Simulation summary

1. MnS2 (manganese disulfide) [P21/c]: DFT (r2SCAN) avg. Bader vol. (Mn) 8.9 Å3, avg. Bader vol. (S) 15.9 Å3
2. Au1 Ni2 Pt3 [P4/mmm]: DFT (r2SCAN) avg. Bader vol. (Ni) 9.7 Å3, avg. Bader vol. (Pt) 16.6 Å3, avg. Bader vol. (Au) 16.3 Å3